Calculations on the reaction BH3(g) → BH2* + H* (dissociative adsorption) at the two atoms of one dimer (bare Ge and bare Ge) on unpassivated, adsorbate-free Si(001) surface, 2×1 (2.36 nm² surface cell) with RPBE//r2SCAN+rVV10 (remark: not checked against measurements) yield a ΔE_ads before reaction (negative if bound) of -0.92 eV and a reaction energy from separated reactants to product of -0.90 eV.